Simulation summary

With DFT-r2SCAN, we obtain for Pt3Al (P4/mbm) a DOS within ~0.4 eV of EF of 0.518 states/eV per atom.

With LAK, we obtain for SrIr (Pnma, orthorhombic) a DOS within ~0.4 eV of EF of 0.496 states/eV per atom.

Calculations on oxygen-site beryllium (site 1 of 2) in SrNi4O8 (R-3m, rhombohedral) (1 in 16) with DFT-r2SCAN yield a DOS within ~0.4 eV of EF of 0.191 states/eV per atom, a spin polarisation of the electronic states near the Fermi level of 33.30 %, a total spin magnetic moment of the cell of 6.459 μB and a highest spin moment of any atom of 1.658 μB.

With DFT-HSE06, we obtain for Ca2AgAl7 (P4mm, tetragonal) a DOS within ~0.4 eV of EF of 0.201 states/eV per atom.

With DFT (LDA), we obtain for TaNbC2 (P4/mmm) a DOS within ~0.4 eV of EF of 0.337 states/eV per atom.

Calculations on a neutral arsenic-on-gallium antisite defect (next to 6 Sb) in In4Ga3As2Sb5 (P1, triclinic) (28-atom cell) with DFT-HSE06 yield a DOS within ~0.4 eV of EF of 0.430 states/eV per atom.

Calculations on BaIn4Sb2 (C2/m, monoclinic) with DFT-HSE06 yield a DOS within ~0.4 eV of EF of 0.253 states/eV per atom.

Calculations on a neutral yttrium interstitial in CaY2Te3 (P-3m1, trigonal) (24-atom cell) with HISS yield a DOS within ~0.4 eV of EF of 0.402 states/eV per atom.

With r2SCAN+SOC, we obtain for a neutral scandium-on-molybdenum antisite defect (next to 6 Mo and 2 Sc) in ScMo5 (Cmmm, orthorhombic) (36-atom cell) a DOS within ~0.4 eV of EF of 0.680 states/eV per atom.

Calculations on selenium-site sulfur (site 2 of 2) in ordered Ba2SeI0.5Br0.5 (P2/m, monoclinic) (1 in 8) with DFT-r2SCAN yield a DOS within ~0.4 eV of EF of 0.443 states/eV per atom.

Calculations on a neutral Cu vacancy in MgPtCu4 (F-43m) (24-atom cell) with r2SCAN+SOC yield a DOS within ~0.4 eV of EF of 0.352 states/eV per atom.

With DFT-r2SCAN, we obtain for a neutral missing manganese atom in C1b NiMnSb (24-atom cell) a DOS within ~0.4 eV of EF of 0.427 states/eV per atom, a spin polarisation of the electronic states near the Fermi level of 23.40 %, a total spin magnetic moment of the cell of 27.34 μB and a highest spin moment of any atom of 3.939 μB.

With MVS, we obtain for aluminum-site germanium (next to 6 Ag, 7 Al and 1 Y) in YAg5Al7 (C2, monoclinic) (1 in 14) a DOS within ~0.4 eV of EF of 0.229 states/eV per atom.

With AM05, we obtain for Pt substituting for Co in Zr2CoNiSb2 (Fdd2) (1 in 4) a DOS within ~0.4 eV of EF of 0.546 states/eV per atom.

With AM05, we obtain for iron-site cobalt in Zr2Nb3Fe (R-3m, rhombohedral) (1 in 4) a DOS within ~0.4 eV of EF of 0.975 states/eV per atom.

With DFT-r2SCAN, we obtain for ordered Cd0.5Hg0.5S (P4/mmm, tetragonal) a DOS within ~0.4 eV of EF of 0.214 states/eV per atom and a mixing energy relative to CdS and HgS in the Fm-3m structure of 6.709 meV atom⁻¹.

Calculations on LaFeCuAl5 (C2, monoclinic) with DFT-r2SCAN yield a DOS within ~0.4 eV of EF of 0.496 states/eV per atom.

With DFT (LDA), we obtain for CaCu8As4 (I4/m, tetragonal) a DOS within ~0.4 eV of EF of 0.304 states/eV per atom.

Calculations on a neutral cobalt-on-titanium antisite defect (13-fold site) in Ti5Co2 (C2/c, monoclinic) (28-atom cell) with DFT-HSE06 (remark: doubtful: the average over energy may be far from the value at the Fermi level itself, and can even change the other way) yield a DOS within ~0.4 eV of EF of 0.486 states/eV per atom.

Calculations on Pt7In (Fm-3m, cubic) with DFT-PBEsol yield a DOS within ~0.4 eV of EF of 1.146 states/eV per atom.

Calculations on a neutral gold interstitial in Au6CuInSn8 (P-3m1, trigonal) (48-atom cell) with optB88-vdW yield a DOS within ~0.4 eV of EF of 0.364 states/eV per atom.

Calculations on Zn substituting for Al in Zr5AlC2 (P-6m2) (1 in 4) with BEEF-vdW yield a DOS within ~0.4 eV of EF of 0.640 states/eV per atom.

With DFT (LDA), we obtain for yttrium-site lanthanum (site 1 of 2) in Y3MoC3 (Cmcm, orthorhombic) (16.7% La) a DOS within ~0.4 eV of EF of 0.389 states/eV per atom.

With rev-vdW-DF2, we obtain for CrTi2Ge2 (P4/mbm, tetragonal) a DOS within ~0.4 eV of EF of 0.605 states/eV per atom.